Computed values

TaAg<sub>3</sub>(111) surface (#221) (9.6 Å film) was studied in EAM (force field), where its surface energy equals 0.78 J/m².